Simulation summary

| crystal | space group | case | theory | remark | result |
|---|---|---|---|---|---|
| NbCo<sub>3</sub>NiAg | R3m | at 4 GPa | r²SCAN | - | density of states within about 0.2 eV of the Fermi level 0.789 states/eV per atom; spin polarisation near the Fermi level -31.91 %; largest spin moment on one atom 1.618 μB |
| Mg<sub>3</sub>IrO<sub>6</sub> | R-3 | biaxially strained by +2% in the (0001) plane, cell otherwise fixed | MACE-MPA-0 (machine-learned potential) | - | energy relative to the unstrained cell 7.478 meV/atom; mean in-plane stress, positive in tension 5.110 GPa |
| ScHfAu<sub>4</sub> | C2/m | - | r2SCAN-L | doubtful: it includes the strain energy of another functional's geometry | formation energy -0.68 eV per atom |
| Zr<sub>3</sub>SiP | Cmcm | - | MGGAC | - | density of states within about 0.2 eV of the Fermi level 0.657 states/eV per atom |
| Mg<sub>2</sub>NiGaO<sub>6</sub> | R3 | -0.5% equibiaxial strain in (0001) | MACE-MPA-0 (machine-learned potential) | - | energy relative to the unstrained cell 0.394 meV/atom; mean in-plane stress, positive in tension -1.278 GPa |
| scheelite-type calcium molybdenum oxide | - | +6.75% [110]/[001] shear strain | WC | doubtful | hole mass (harmonic mean over directions) 2.093 m_e |
| ordered Zn<sub>0.4</sub>Cd<sub>0.2</sub>Hg<sub>0.4</sub>Se<sub>0.4</sub>Te<sub>0.6</sub> | P1 | 46% unlike-species pairs, Cm ordering | HSE | doubtful: it includes the strain energy of another functional's geometry | energy relative to the Cm order with 54% unlike pairs 0.090 meV/atom |
| TiMo<sub>6</sub> | Fmmm | - | EAM (force field) | - | shear modulus (Hill average) 105.3 GPa; Young's modulus (Hill average) 274.1 GPa; Poisson's ratio (Hill average) 0.301; longitudinal speed of sound in a polycrystal 6.301 km/s; transverse speed of sound in a polycrystal 3.361 km/s; elastic Debye temperature 444.9 K |